Simulation summary

At the DFT-PBEsol level, Ru4LaCaGe4 (space group P4/mmm) shows a mass density of 8.030 g/cm^3, a mean nearest-neighbour (NN) spacing of 2.593 Å, a lattice constant a of 4.259 Å, a lattice parameter c of 9.961 Å and an average of the 4 shortest interatomic distances from the Ru site of 2.422 Å.
At the DFT (r2SCAN) level, SbAlPAs (space group Cm) shows a mass density of 4.251 g/cm^3, a mean nearest-neighbour (NN) spacing of 2.462 Å, a lattice constant a of 19.71 Å, a unit-cell edge length b of 3.960 Å, a lattice parameter c of 8.223 Å and a conventional unit cell angle β of 111.6 deg.
At the DFT (r2SCAN) level, Be3Hg2SnSe6 (space group C2) shows a mass density of 5.269 g/cm^3, a mean nearest-neighbour (NN) spacing of 2.280 Å, a lattice constant a of 6.007 Å, a unit-cell edge length b of 15.60 Å, a lattice parameter c of 7.041 Å and a conventional unit cell angle β of 102.8 deg.
At the DFT (r2SCAN) level, Sc2HgCu2S5 (space group Cm) shows a mass density of 4.390 g/cm^3, a mean nearest-neighbour (NN) spacing of 2.361 Å, a lattice constant a of 20.65 Å, a unit-cell edge length b of 4.009 Å, a lattice parameter c of 5.464 Å and a conventional unit cell angle β of 104.8 deg.